Computed values

* isolated slab with 6 metal-atom layers built from bulk P21/c ZrO2 in the (001) orientation, 27 Å² surface cell, 1 HCl added to each of the top and bottom faces: HSE06 on r²SCAN+rVV10 geometries (remark: not checked against measurements; sensitive to the arrangement of H; the k-mesh can miss a band edge) IP (surface with the higher vacuum level) 8.02 eV, ionization energy of the surface with the lower vacuum level 7.99 eV, electron affinity referenced to the higher of the slab's two vacuum levels 3.07 eV, lower-vacuum-level-side electron affinity 3.03 eV, theoretical electronic band gap (counting any surface states) 4.95 eV
* freestanding (110)-oriented tetragonal Hf0.5Zr0.5O2 (P42/nmc) thin film with a thickness of 4 cation layers, indices defined for lattice constants 3.6, 3.6, 5.2 Å, hafnium and zirconium occupying alternate planes, double-sided adsorption with 2 H2O per side in a 26 Å² cell: r²SCAN+rVV10 (remark: not checked against measurements; sensitive to the arrangement of H; the k-mesh can miss a band edge) IP (average of both sides) 5.90 eV, electron affinity averaged over both surfaces 1.01 eV, theoretical electronic band gap (counting any surface states) 4.89 eV
* a free-standing (-111) film of 8 cation layers cut from monoclinic (P21/c) HfO2, with 4 × (O replaced by 2 F) on each face per 44 Å² cell: one-shot HSE06 on r²SCAN+rVV10 orbitals and geometries (remark: not checked against measurements; the k-mesh can miss a band edge) IP (average of both sides) 10.72 eV, electron affinity averaged over both surfaces 4.91 eV, theoretical electronic band gap (counting any surface states) 5.81 eV